First-principles data

LiCuTa2S4 [Pnnm] by r²SCAN+rVV10 → theoretical bandgap 0.81 eV
Tb2Ni2Al [#71] by DFT (r2SCAN) → bulk modulus B 97 GPa
Gd(NH2)3 [R-3c] by r²SCAN+rVV10 → formation energy per atom -0.66 eV atom⁻¹
Ba4Bi2S [#14] by DFT-PBE → density ρ 5.24 g/cm^3, cohesive energy Ec 3.48 eV atom⁻¹
Mn3Cr2S6 [#12] by r²SCAN+rVV10 → formation energy per atom -1.05 eV atom⁻¹
TlCaI3 [#148] by HSEsol → theoretical bandgap 4.02 eV
MnRuBr6 [#146], double counting: following, kelvin: 600 by PBEsol+DMFT at 600 K, paramagnetic → DMFT band gap in the paramagnetic phase 0.3 eV, maximum persistent local magnetic moment along one axis in the paramagnetic state (DMFT) 4.8 μ_B, largest DMFT instantaneous local moment m_inst along the spin quantisation axis 4.80 μ_B
CsNi2AuSe4 [#65] by hybrid DFT (HSE06) → theoretical smallest valence-to-conduction band separation at the same k-point 1.32 eV
Rb2ScCl5 [P4/mmm] by DFT (r2SCAN) → electronic part of the relative permittivity at the r²SCAN level 2.59
face-centered cubic Cu by DFT-PBE → formation energy per atom 0.00 eV atom⁻¹
Rb4Co3FeO8 [#99] by r²SCAN+U → largest site-resolved magnetic moment 3.64 μ_B, spontaneous magnetization 0.05 T
NaLuTe2 [#194] by DFT (r2SCAN) → magnetic moment per atom 0.00 μB/atom
Zr2Mn3Fe [#194] by DFT (r2SCAN) → magnetic moment per atom 0.72 μB/atom
TaMo3Be8 [P3m1] by DFT (r2SCAN) → density ρ 7.04 g/cm^3, energy above the convex hull of competing phases -6 meV/atom, cohesive energy Ec 4.93 eV atom⁻¹, DOS(EF) 0.29 per eV per atom
YPt2B [I-42d] by DFT-PBE → atomic volume 17.3 Å^3/atom
NiFeReO6 [#113] by r²SCAN+U → formation energy per atom -1.63 eV atom⁻¹